Simulation summary

Ba2Zr2O5 (P4/mmm)
functional: DFT (LDA)
Voigt–Reuss–Hill shear modulus: 78.79 GPa
Young's modulus E in the Hill approximation: 196.4 GPa
elastic tensor component C11: 335.9 GPa
elastic tensor component C12: 101.2 GPa
elastic tensor component C13: 62.62 GPa
elastic tensor component C33: 146.1 GPa

SrWF6 (P312)
functional: PET-MAD-S 1.6 (machine-learned potential)
formation energy from the elements: -3.11 eV/atom

AgGaS2 (P3m1, no. 156), -3% uniaxial strain along [11-20]
functional: DFT-PBEsol
E_strained − E_unstrained: 4.486 meV per atom
uniaxial normal stress (compression negative): -2.702 GPa

NiCu2Al4 (Cmmm, no. 65)
functional: BEEF-vdW
θ_D from the mean sound velocity: 522.7 K

ZrTaSTe3 (P3m1, no. 156), -1.5% biaxial strain in the (0001) plane
functional: r²SCAN+D3(BJ)
a: 3.677 Å
length of lattice vector c: 13.37 Å
mass density: 7.289 g/cm3
⟨d_NN⟩: 2.731 Å
smallest first-neighbour distance of tellurium: 2.809 Å
distance from Te to its farthest first-shell neighbor: 2.858 Å

PtN2 (Pa-3, no. 205), +1.5% uniaxial strain along [001], other dimensions held
functional: mTASK
remark: doubtful
orientationally averaged effective hole mass (harmonic average): 0.227 m₀

C4H4N8 (P21/c, no. 14), at 0.5 GPa
functional: HSE06+D3
distance from H to its farthest first-shell neighbor: 1.077 Å
relative volume change: -3.268 %

TlHgBr3 (Pm-3m, no. 221)
functional: DFT-PBEsol
atomic volume: 32.6 Å3/atom